At the DFT-PBEsol level, SrZnTeO5 (C2/c) shows an electron effective mass of 0.34 m0.
At the OFR2 level, ScNb2Ru3 (P4/mmm) (remark: doubtful) shows a density of states N(E) averaged over approximately EF ± 0.2 eV of 0.704 states/eV per atom.
At the r2SCAN+SOC level, HfNb2N (P4/nmm) (ε_biax = +3% in the (001) plane) shows a total energy per atom referenced to zero strain of 23.05 meV atom⁻¹ and an average in-plane normal stress (+ tensile, − compressive) of 7.553 GPa.
At the hybrid DFT (HSE06) level, PtAl4Ga (P4/mmm) shows an atomic volume of 17.7 A^3/atom.
At the MACE-MPA-0 (machine-learned potential) level, Ti3SbGa2N2 (P3m1) shows an E_form of -0.84 eV atom⁻¹.
At the PBEsol+D3 level, Mg2Zn2S3Se (P3m1) shows an atomic volume of 21.2 A^3/atom.
According to rev-vdW-DF2, B2 RhAl (Pm-3m) has a calculated E_gap of 0.00 eV.
According to DFT (LDA), TaTi5C3N3 (P4mm) has an atomic volume of 9.6 A^3/atom.
According to MACE-MPA-0 (machine-learned potential), ScNi2Si2 (I4/mmm) has an atomic volume of 14.0 A^3/atom.
According to HISS, Mg2HgSTe2 (Imm2) has a calculated E_gap of 2.13 eV.
According to B3PW91, AgCuHgSiS4 (I-4) has a calculated minimum direct band gap of 1.825 eV.
At the DFT (r2SCAN) level, CaCu2SeS (C2/m) shows an E_form of -1.04 eV atom⁻¹.